Simulation summary

HSE06 run on Ge₂HfSiN₄O₂ (#1) (remark: doubtful: it includes the strain energy of another functional's geometry) finished: mixing energy relative to GeSiN₂O and GeHfN₂O in the Cm structure = 25.59 meV per atom